Simulation summary

1. Ag (Fm-3m), Ru substituting for Ag, 1 in 27: r²SCAN (remark: doubtful) D(E) averaged from about 0.4 eV below to about 0.4 eV above E$_{F}$ 0.359 states/eV per atom
2. Sr$_{2}$NiPoO$_{6}$ (C2/m, #12), S$_{O}$ defect (5-fold site), 1 out of 18: r²SCAN length of lattice vector a 9.918 Å, lattice parameter b 5.623 Å, cell parameter along the c axis 5.741 Å, average distance from the dopant atom to the nearest neighboring atom 2.118 Å, change in average atomic volume 4.256 %